Simulation summary

Crystal	System	Functional	Remark	¹⁷O quadrupolar coupling constant C_Q [MHz]	Quadrupolar asymmetry
amorphous InGaZnO4 (a-InGaZnO4)	O atom (neighbours Ga at 1.98 Å (which has 4 O), In at 2.10 Å (5 O), Zn at 2.14 Å (4 O), In at 2.18 Å (5 O); 2.45 Å from the defect) at interstitial H (charge -1; as H on metal; nearest metals Zn at 1.7 Å, Ga at 1.8 Å, Zn at 2.7 Å, Ga at 2.9 Å and Zn at 3.0 Å)	LAK on r2SCAN geometries	such values missed their lab check; a learned potential made the glass; usually not the lowest form at this charge	2.91	0.34